r2SCAN+SOC predicts that MoNiF6 (R-3, no. 148) has a net magnetization of 0.00 μB/atom. AM05 predicts that Rb2K2AgF5 (C2/m, no. 12) has a computed min. direct gap of 2.879 eV. DFT (LDA) predicts that RbHI2 (C2/c, no. 15) has a volume per atom of 37.1 Å^3/atom. DFT (r2SCAN) gives ordered Ga0.75Al0.25Sb (Amm2, no. 38) (uniaxial strain ε = -1.2% along [001]) a strain energy Es of 0.815 meV per atom and a longitudinal stress in uniaxial tension (+) or compression (−) of -0.744 GPa. SCAN gives GaZn2W (P4/mmm, no. 123) a mean density of states in a window of roughly ±0.2 eV centred on EF of 0.470 states/eV per atom and a Fermi velocity averaged over the Fermi surface of 4.937 10⁵ m/s. MS-B86bl predicts that ZnCu2I4 (P-42m, no. 111) (remark: doubtful) has a CBM effective mass of 0.25 m_0. DFT (r2SCAN) predicts that Ga6P2AsSb3 (P3m1, no. 156) (uniaxial strain ε = +2.4% along [0001]) has an average transverse strain of -0.397 %. hybrid DFT (HSE06) predicts that CsNa2As (R3m) has a computed electronic band gap of 0.46 eV.